| formula | symmetry | case | method | remark | result |
|---|---|---|---|---|---|
| willemite-II silicon nitride | - | - | GLLB-SC | doubtful | directional harmonic mean hole mass ⟨1/mh*⟩⁻¹ 1.263 mₑ |
| ZrTiO4 | P21 | - | PW91 | doubtful | directional harmonic mean hole mass ⟨1/mh*⟩⁻¹ 2.811 mₑ |
| monoclinic ZrSnSi2O8 | Pm | constrained to the ZrTiSi2O8 lattice | GGA-PBEsol | doubtful | directional harmonic mean hole mass ⟨1/mh*⟩⁻¹ 2.790 mₑ |
| YLuAl2O6 | P-3m1 | +1.6% biaxial strain in the (0001) plane | DFT-LDA | - | directional harmonic mean hole mass ⟨1/mh*⟩⁻¹ 1.139 mₑ |
| PbGe3Si2N8 | Pm | - | GGA-PBE | doubtful | directional harmonic mean hole mass ⟨1/mh*⟩⁻¹ 2.542 mₑ |
| monoclinic Sn2GeSi3N8 | Pm | - | GGA-PBEsol | doubtful | directional harmonic mean hole mass ⟨1/mh*⟩⁻¹ 1.762 mₑ |
| rhombohedral ScInGa2O6 (scandium indium gallium oxide) | R3 | (0001) biaxial strain, ε = +1% | GGA-PBE | doubtful | directional harmonic mean hole mass ⟨1/mh*⟩⁻¹ 2.232 mₑ |
| tetragonal SnZnO2 (tin zinc oxide) | P4mm | - | rVV10 | doubtful | directional harmonic mean hole mass ⟨1/mh*⟩⁻¹ 1.276 mₑ |
| orthorhombic CuGaAsBr | I2_12_12_1 | - | rSCAN | - | directional harmonic mean hole mass ⟨1/mh*⟩⁻¹ 0.558 mₑ |
| rhombohedral SnSi6C7 | R3m | (11-20) biaxial strain, ε = -2% | GGA-PBE | - | directional harmonic mean hole mass ⟨1/mh*⟩⁻¹ 0.625 mₑ; ΔE vs. the undeformed cell 14.11 meV/atom; avg. in-plane stress (+ = tension) -10.15 GPa |
| WMoO6 | Cmm2 | - | vdW-DF-cx | doubtful | directional harmonic mean hole mass ⟨1/mh*⟩⁻¹ 1.703 mₑ |
| trigonal Hf2S3Se | P3m1 | (0001) biaxial strain, ε = +3% | GGA-PBE | - | directional harmonic mean hole mass ⟨1/mh*⟩⁻¹ 0.647 mₑ |
| Ba2LaNbO6 | C2/m | -2.4% biaxial strain in the (010) plane, other dimensions held | AM05 | - | directional harmonic mean hole mass ⟨1/mh*⟩⁻¹ 1.397 mₑ |
| GeO2 | C2221 | +2% biaxial strain in the (001) plane, other dimensions held | GGA-PBE | doubtful | directional harmonic mean hole mass ⟨1/mh*⟩⁻¹ 3.679 mₑ |
| GeSi2N4 | Pm | at 3 GPa | GGA-PBEsol | - | directional harmonic mean hole mass ⟨1/mh*⟩⁻¹ 1.145 mₑ |
| cubic Sr2CaMoO6 (strontium calcium molybdenum oxide) | Fm-3m | - | GGA-PBEsol | doubtful | directional harmonic mean hole mass ⟨1/mh*⟩⁻¹ 1.532 mₑ |
| GeSi9 | Cm | +2% uniaxial strain along [010], other dimensions held | GGA-PBEsol | - | directional harmonic mean hole mass ⟨1/mh*⟩⁻¹ 0.205 mₑ; ΔE vs. the undeformed cell 4.517 meV/atom; longitudinal stress in uniaxial tension (+) or compression (−) 3.495 GPa |
| rhombohedral aluminum carbide | R-3m | (0001) biaxial strain, ε = +0.8% | PBE+D3 | - | directional harmonic mean hole mass ⟨1/mh*⟩⁻¹ 0.775 mₑ; ΔE vs. the undeformed cell 1.968 meV/atom; avg. in-plane stress (+ = tension) 3.395 GPa |
| cubic KLaZr2O6 (potassium lanthanum zirconium oxide) | Fm-3m | - | AM05 | doubtful | directional harmonic mean hole mass ⟨1/mh*⟩⁻¹ 1.384 mₑ |
| marcasite-type FeP2 | Pnnm | +4.5% biaxial strain in the (001) plane | GGA-PBE | doubtful: the gap is so narrow that the bands may be inverted | directional harmonic mean hole mass ⟨1/mh*⟩⁻¹ 4.077 mₑ |
| ZrTi3O8 | Immm | +2% biaxial strain in the (001) plane | GGA-PBE | - | directional harmonic mean hole mass ⟨1/mh*⟩⁻¹ 2.224 mₑ |
| monoclinic WMoSe2Te2 | Cm | uniaxial [010] strain of +2.4% | DFT-LDA | - | directional harmonic mean hole mass ⟨1/mh*⟩⁻¹ 1.191 mₑ |
| Mo2SSe3 | - | two-dimensional (2D) nanosheet, isotropic in-plane strain of -1.6% | GLLB-SC | - | directional harmonic mean hole mass ⟨1/mh*⟩⁻¹ 0.639 mₑ |
| trigonal InAlN2 (indium aluminum nitride) | P3m1 | - | LAK | - | directional harmonic mean hole mass ⟨1/mh*⟩⁻¹ 0.546 mₑ |